Crystal  Symmetry  Theory  Result
InGa3Te2Se2  No. 156  PBE+D3(BJ)  C13 10.90 GPa; C33 37.83 GPa; C44 9.32 GPa
TlCrW2O8  No. 164  PBE+U  formation enthalpy -2.05 eV/atom